At the r2SCAN level, Ag5Ga3 (space group P-4m2) shows a mean Bader charge on silver atoms of -0.11 e and a mean Bader charge on gallium atoms of 0.19 e. At the r2SCAN level, TaRhIrAl (space group I-4m2) shows an unscreened Drude plasma energy of 3.11 eV, a smallest eigenvalue of the unscreened plasma frequency tensor of 2.22 eV, a lowest plasmon energy of 22.49 eV, a solar energy absorption of an opaque layer of 48 %, a visible light transmittance of a 10 nm film of 19 % and a hyperbolic bandwidth of 0.00 eV. According to r2SCAN, Ni4Zn3In (space group R-3m) has a CIELAB lightness of 77, a CIELAB a* (+ red, − green) of -1, a CIELAB yellow-blue coordinate b* of 22 and a colour coordinate C* (CIELAB) of 22. According to r2SCAN+rVV10 shifted to the HSE06 gap, C10H7BrN2 (space group P2_1/c) has an index of refraction along b at a wavelength of 589 nm of 1.77, a n(589 nm) at 4° from c of 1.95 and a refractive index n for 589 nm light polarised nearly normal to the b–c plane of 2.02. According to r2SCAN+U, PuO2Cl2 (space group Pnma) has a spontaneous magnetization of 0.22 T. According to r2SCAN+rVV10, Zr2BiSb (space group P6_3/mmc) has an interband ε_2 at 3 eV of 16 and an interband ε_2 at 5 eV of 9.0. According to r2SCAN+rVV10, C14H16AuS6 (space group P-1) has an interband ε_2 at 3 eV of 0.54 and an interband ε_2 at 5 eV of 1.3. At the r2SCAN level, ScZr3Rh12 (space group P4/mmm) shows a scandium 3d occupation number per atom of 1.8, a DOS-weighted average of E − E_F over occupied Sc 3d states of -2.49 eV, a zirconium 4d occupation number per atom of 2.9, a DOS-weighted average of E − E_F over occupied Zr 4d states of -2.95 eV, a rhodium 4d occupation number per atom of 8.3 and a DOS-weighted average of E − E_F over occupied Rh 4d states of -2.60 eV. At the r2SCAN+U level, CuMnO3 (space group P-1) shows an elastic tensor component C24 of 20.0 GPa, an elastic tensor component C25 of -7.0 GPa, an elastic tensor component C26 of 3.9 GPa, an elastic tensor component C34 of 46.6 GPa, an elastic tensor component C35 of -25.5 GPa and an elastic tensor component C36 of 10.2 GPa. At the r2SCAN level, Sc2CoNi (space group P4/mmm) shows a formation energy per atom of -0.4 eV/atom. At the r2SCAN level, Sc5RuPd4 (space group P4/mmm) shows a Sc–Ru nearest-neighbor distance of 2.76 Å and a Sc–Pd nearest-neighbor distance of 2.83 Å. According to r2SCAN, Ti3WGa2 (space group P4/mmm) has an elastic tensor component C11 of 202 GPa, an elastic tensor component C12 of 145 GPa, an elastic tensor component C13 of 107 GPa, an elastic tensor component C33 of 207 GPa, an elastic tensor component C44 of 84.1 GPa and an elastic tensor component C66 of 87.9 GPa. According to r2SCAN, PtAg3 (space group C2/m) has an average interband contribution to Im(ε) in the 800–2500 nm range of 22. At the r2SCAN level, Heusler Rh2HfAl shows an interband ε_2 at 0.5 eV of 7.5, an interband ε_2 at 0.75 eV of 7.5, an interband ε_2 at 1 eV of 12, an interband ε_2 at 1.25 eV of 21, an interband ε_2 at 1.5 eV of 16 and an interband ε_2 at 2 eV of 16. According to r2SCAN+rVV10, C10H9N3OS (space group P-1) has an elastic tensor component C45 of -0.1 GPa, an elastic tensor component C46 of 0.5 GPa and an elastic tensor component C56 of 0.4 GPa. At the r2SCAN level, ScTiBe2Si2 (space group P-3m1) shows a mean Bader charge on scandium atoms of 1.52 e, a mean Bader charge on titanium atoms of 1.35 e, a mean Bader charge on beryllium atoms of 1.28 e and a mean Bader charge on silicon atoms of -2.71 e. According to r2SCAN, HfFeB4 (space group Pbam) has a theoretical energy gap including spin-orbit interaction of 0.00 eV. At the r2SCAN level, LiNbO3-type lithium metatantalate shows a lithium electric field gradient (V_zz) of 0.084 ×10²¹ V/m², a Li quadrupolar asymmetry parameter η_Q of 0.00, a Li quadrupolar coupling constant C_Q (absolute value) of 0.081 MHz, a highest zero-field quadrupole resonance frequency of the Li nuclei of 0.041 MHz, a tantalum electric field gradient (V_zz) of 4.15 ×10²¹ V/m² and a Ta quadrupolar asymmetry parameter η_Q of 0.00. At the r2SCAN+rVV10 level, C11H16Cl3N3OV (space group P2_1) shows a N–H nearest-neighbor distance of 1.03 Å, a H–C nearest-neighbor distance of 1.08 Å, a N–C nearest-neighbor distance of 1.15 Å, a nearest-neighbour spacing d(C–C) of 1.38 Å, a V–O nearest-neighbor distance of 1.58 Å and a H–Cl nearest-neighbor distance of 2.21 Å. According to HSE06, Ra3Sc2O5F2 (space group I4/mmm) has a theoretical minimum direct energy gap of 5.07 eV, a theoretical energy gap including spin-orbit interaction of 4.84 eV and a theoretical spin-orbit-corrected direct band-gap energy of 5.01 eV. At the r2SCAN+rVV10 level, Rb2TcI2Br4 (space group C2/m) shows a volume of 34 Å³ per atom. At the r2SCAN+rVV10 shifted to the HSE06 gap level, C18H30O24Zn3 (space group C2) shows a direct optical absorption onset E_onset at 1 μm⁻¹ of 4.46 eV, a theoretical optical absorption onset relative to E_g of 0.07 eV, a direct optical absorption onset E_onset at 10 μm⁻¹ of 4.49 eV, an optical absorption coefficient for vertical transitions at a wavelength of 589 nm of 0.00 per μm and a limiting efficiency of a 0.5-micrometre-thick solar cell based on the direct absorption spectrum of 0.0 %. According to r2SCAN, Mg6Rh5Cu (space group Immm) has a Mg–Rh nearest-neighbor distance of 2.64 Å and a Mg–Cu nearest-neighbor distance of 2.70 Å. According to HSE06, IrTa(PO4)3 (space group P1) has a theoretical energy gap of 1.7 eV.